rSCAN run on 8H-SiC, boron at the carbon position (site 3 of 4), 12.5% B (remark: doubtful) finished: net spin moment of the cell = 0.178 μB, largest spin moment on one atom = 0.074 μB
PBEsol run on YScSi2O7 (C2), gallium at the silicon position, 1 in 6 finished: net spin moment of the cell = 0.997 μB, largest spin moment on one atom = 0.300 μB
r2SCAN run on Ge3Si3N8 (P-6), neutral Si vacancy, 28-atom cell finished: net spin moment of the cell = 4 μB
PBE run on Ruddlesden–Popper K2NiF4, copper at the nickel position, 1 in 4 finished: net spin moment of the cell = 1.001 μB, largest spin moment on one atom = 1.590 μB
mBJ run on ZnCdTe2 (P-4m2), bismuth at the cadmium position, 25% Bi (remark: doubtful: the moment doesn't fit the electron count, so bands are partly filled on this k-mesh) finished: net spin moment of the cell = 0.843 μB, largest spin moment on one atom = 0.379 μB
LDA run on In2GeSiO7 (Cm), N substituting for O (site 4 of 5), 1 in 21 finished: net spin moment of the cell = 1 μB, largest spin moment on one atom = 0.895 μB
PBE+D3(BJ) run on Al4TeSeS2 (P3m1), chlorine at the sulfur position (site 1 of 2), 1 in 8 (remark: doubtful) finished: net spin moment of the cell = 0.126 μB, largest spin moment on one atom = 0.006 μB
r2SCAN run on wurtzite AlAs (P63mc), Ge substituting for Al, 5.56% Ge (remark: doubtful) finished: net spin moment of the cell = 0.249 μB, largest spin moment on one atom = 0.031 μB